Sr2AlTaO6 (strontium aluminum tantalate) (space group P4/mmm, #123) was studied in HSE06@PBE, where its calculated electronic band gap equals 2.96 eV.
Within PET-OMAD-S (machine-learned potential), InCu3 (space group P-3m1, #164) (under 4 GPa) is found to have an atomic volume of 13.9 Å3/atom.
A two-dimensional structure of GeSe (germanium monoselenide) (uniaxial ε = +2.4% along the shortest lattice translation) was studied in HSE06@PBE, where its calculated electronic band gap equals 1.26 eV.
Within PBE+D3(BJ), MgCd2Zn3O6 (space group P3m1) (remark: doubtful: it includes the strain energy of another functional's geometry) is found to have an E_f of -1.39 eV atom⁻¹.